First-principles data

## calcium lead aluminum oxide CaPbAl4O8 in P21, #4, (100) slab
r2SCAN results
specific surface energy: 0.67 J/m²

## Ti2TlC in P63/mmc, (10-10) surface
PBEsol results
specific surface energy: 1.93 J/m²

## η-carbide-type Zr4Pd2O (111)
r2SCAN+rVV10 results
specific surface energy: 2.07 J/m²

## Fe2 Ge1 O5 (010) in P-1, #2
r2SCAN results
specific surface energy: 0.94 J/m²

## strontium gallium oxide SrGa4O7 in C2/c, #15, (100) slab
r2SCAN+rVV10 results
specific surface energy: 1.49 J/m²

## MgTiN2 in R-3m, (10-14) surface
r2SCAN results
specific surface energy: 1.21 J/m²

## Hg1 P1 Sb1 Sn3 (10-3) in P21/m, #11
r2SCAN+rVV10 results
remark: perhaps lowered by a distortion
specific surface energy: 0.45 J/m²

## lithium barium yttrium telluride LiBaYTe3 in Cmcm, #63, (130) slab
r2SCAN+rVV10 results
specific surface energy: 0.48 J/m²

## Zr-Fe-Al compound ZrFe4Al in F-43m, #216, (331) slab
r2SCAN results
specific surface energy: 2.26 J/m²

## hafnium tin oxide Hf3SnO8 in P1, #1, (-111) slab
r2SCAN results
specific surface energy: 1.38 J/m²

## lanthanum zinc oxide La2ZnO4 in Pnma, #62, (001) slab
r2SCAN+rVV10 results
specific surface energy: 1.09 J/m²

## barium chromium sulfide Ba3Cr2S6 in R-3c, #167, (01-12) slab
r2SCAN results
remark: may be polar
specific surface energy: 0.65 J/m²